With DFT (LDA), we obtain for the (110) facet of tetragonal BeZnS2 (space group I-42d, tetragonal) (d_slab = 7.2 Å) (remark: doubtful: it includes the strain energy of another functional's geometry) a surface energy of 0.9 J/m2. Calculations on the (100) facet of tetragonal CaRh2GaGe (space group P4/nmm, tetragonal) (d_slab = 6.2 Å) with DFT-PBEsol yield a surface energy of 1.4 J/m2. With PET-OMat-S (machine-learned potential), we obtain for the (100) surface of BaCoRhGe2 (space group I-4m2) (6.1 Å film) a surface energy of 1.0 J/m2. With DFT-r2SCAN, we obtain for the (010) facet of orthorhombic Ti3Nb (space group Amm2, orthorhombic) (d_slab = 6.3 Å) a surface energy of 2.0 J/m2. Calculations on the (10-10) facet of hexagonal Tl3OAt (space group P63/mmc, hexagonal) (d_slab = 12.4 Å) with r2SCAN+D4 yield a surface energy of 0.2 J/m2. With DFT-HSE06, we obtain for the (010) facet of monoclinic Sn2Ge3S2Se3 (space group Cm, monoclinic) (d_slab = 5.9 Å) (remark: doubtful: it includes the strain energy of another functional's geometry) a surface energy of 0.2 J/m2. Calculations on the (0001) facet of hexagonal Ca3WN3 (space group P63/m, hexagonal) (d_slab = 5.0 Å) with DFT-PBEsol (remark: doubtful: the reference from which the result counts may be unsound) yield a surface energy of 0.7 J/m2. Calculations on the (10-10) surface of hcp Ba (space group P63/mmc) (7.5 Å film) with HSE03 (remark: doubtful: it includes the strain energy of another functional's geometry) yield a surface energy of 0.3 J/m2. Calculations on the (100) facet of tetragonal Ba2Au5Ga (space group I4mm, tetragonal) (d_slab = 16.3 Å) with DFT-PBEsol yield a surface energy of 0.7 J/m2. With DFT (LDA), we obtain for the (110) facet of cubic RhPtGe (space group F-43m, cubic) (d_slab = 6.1 Å) (remark: doubtful: it includes the strain energy of another functional's geometry) a surface energy of 2.0 J/m2. Calculations on the (010) facet of orthorhombic zinc monoselenide (space group Pmmn, orthorhombic) (d_slab = 6.1 Å) with WC (remark: doubtful: it includes the strain energy of another functional's geometry) yield a surface energy of 0.3 J/m2. Experimentally, ZnSe (F-43m) has a surface energy of 0.6 J/m² ((110) face, fracture energy, fracture experiments). With DFT-HSE06, we obtain for the (110) surface of YAlSi (space group I41md) (5.7 Å film) (remark: doubtful: it includes the strain energy of another functional's geometry) a surface energy of 1.2 J/m2. Calculations on the (110) facet of tetragonal ZrNi5Al4 (space group P4/mmm, tetragonal) (d_slab = 6.1 Å) with r2SCAN+rVV10 yield a surface energy of 1.9 J/m2. With DFT-PBEsol, we obtain for the (11-20) surface of RbSnInCl6 (space group P312) (3.5 Å film) a surface energy of 0.1 J/m2. Calculations on the (100) facet of tetragonal In2GaAs2Sb (space group I-4m2, tetragonal) (d_slab = 4.3 Å) with vdW-DF2 (remark: doubtful: it includes the strain energy of another functional's geometry) yield a surface energy of 0.3 J/m2. Calculations on the (100) facet of tetragonal Mg2CdZn2Te5 (space group I-4m2, tetragonal) (d_slab = 6.7 Å) with TM (remark: doubtful: it includes the strain energy of another functional's geometry) yield a surface energy of 0.4 J/m2. With SOGGA, we obtain for the (100) facet of tetragonal LaAu2In2 (space group I4/mmm, tetragonal) (d_slab = 8.7 Å) (remark: doubtful: it includes the strain energy of another functional's geometry) a surface energy of 1.0 J/m2. Calculations on the (11-20) facet of rhombohedral CrAlF6 (space group R-3, rhombohedral) (d_slab = 7.4 Å) with DFT-r2SCAN yield a surface energy of 1.1 J/m2. Calculations on the (110) facet of tetragonal Nb3Au (space group P4/mmm, tetragonal) (d_slab = 7.1 Å) with DFT-r2SCAN yield a surface energy of 2.0 J/m2. With DFT-HSE06, we obtain for the (100) facet of monoclinic In5P2As3 (space group C2, monoclinic) (d_slab = 9.5 Å) a surface energy of 0.9 J/m2. Calculations on the (101) facet of tetragonal Pt5Al (space group P4/mmm, tetragonal) (d_slab = 10.8 Å) with MACE-MPA-0 (machine-learned potential) yield a surface energy of 1.7 J/m2. Calculations on the (100) facet of tetragonal Ba2MgF6 (space group I4/mmm, tetragonal) (d_slab = 6.0 Å) with DFT-r2SCAN yield a surface energy of 0.7 J/m2. Calculations on the (001) facet of monoclinic K2IrCl2Br4 (space group C2/m, monoclinic) (d_slab = 17.5 Å) with DFT-HSE06 (remark: doubtful: it includes the strain energy of another functional's geometry) yield a surface energy of 0.1 J/m2. Calculations on the (0001) facet of rhombohedral Nb3W (space group R-3m, rhombohedral) (d_slab = 5.6 Å) with DFT-r2SCAN yield a surface energy of 2.8 J/m2. Calculations on the (11-20) facet of rhombohedral Ba2MgAu (space group R3m, rhombohedral) (d_slab = 19.0 Å) with SCAN+rVV10 (remark: doubtful: it includes the strain energy of another functional's geometry) yield a surface energy of 0.5 J/m2. Calculations on the (11-20) facet of rhombohedral Pt3Cu (space group R-3m, rhombohedral) (d_slab = 6.8 Å) with PET-OMat-S (machine-learned potential) yield a surface energy of 1.9 J/m2. With MS-B86bl, we obtain for the (010) facet of orthorhombic TiTa2Mo (space group Immm, orthorhombic) (d_slab = 9.2 Å) (remark: doubtful: it includes the strain energy of another functional's geometry) a surface energy of 2.4 J/m2. With optB88-vdW, we obtain for the (110) surface of PdAl (space group P213) (13.7 Å film) (remark: doubtful: it includes the strain energy of another functional's geometry) a surface energy of 1.8 J/m2. With DFT-r2SCAN, we obtain for the (101) surface of HfMnAu4 (space group P4/mmm) (9.6 Å film) (remark: doubtful: it includes the strain energy of another functional's geometry) a surface energy of 1.6 J/m2. Calculations on the (001) facet of orthorhombic Pd8AuIn2 (space group Immm, orthorhombic) (d_slab = 12.0 Å) with DFT-r2SCAN yield a surface energy of 1.5 J/m2. With r2SCAN+SOC, we obtain for the (010) facet of orthorhombic TaWMo2 (space group Imm2, orthorhombic) (d_slab = 9.0 Å) (remark: doubtful: it includes the strain energy of another functional's geometry) a surface energy of 3.1 J/m2. With MS1, we obtain for the (100) facet of tetragonal Ni2CuIn (space group I4/mmm, tetragonal) (d_slab = 3.8 Å) (remark: doubtful: it includes the strain energy of another functional's geometry) a surface energy of 1.6 J/m2.